First-principles data

1. Al2 Mg1 Pt4 Y1 (space group #166), (11-20) surface, 6.4 Å slab: r²SCAN density of states within about 0.2 eV of the Fermi energy 0.522 states/eV per atom